{"compound": "polar orthorhombic hafnium oxide", "space_group": "Pca2_1", "system": "Ta–Al defect pair (Ta_Hf–Al_Hf)", "method": "hybrid DFT (HSE06)", "association energy (positive if bound) for Al_Hf^× + Ta_Hf^• ⇌ (Al_Hf–Ta_Hf)^• [eV]": 0.26, "association energy (positive if bound) for Al_Hf′ + Ta_Hf^• ⇌ (Al_Hf–Ta_Hf)^× [eV]": 0.41, "association energy (positive if bound) for Al_Hf′ + Ta_Hf^× ⇌ (Al_Hf–Ta_Hf)′ [eV]": 0.08, "association energy (positive if bound) for Al_Hf′ + Ta_Hf′ ⇌ (Al_Hf–Ta_Hf)′′ [eV]": -0.10}